Calculated properties

crystal  case  method  remark  mean nearest-neighbour distance of bismuth [Å]  shortest Bi nearest-neighbor distance [Å]  maximum Bi–ligand bond length [Å]  Bi displacement from the substitutional site [Å]  mean bond distance between the atom to be replaced and its first neighbours in the perfect host crystal [Å]
heavily bismuth-doped β-Ga2O3 (C2/m) with dopants occupying 8.33% of the gallium sites (3.2×10²¹ atoms/cm³)  periodic dopant array (neutral), site among 6 O, lattice not relaxed for doping (undoped r2SCAN), Cs point group at the site  r2SCAN  not checked against measurements  2.282  2.216  2.336  0.29  1.998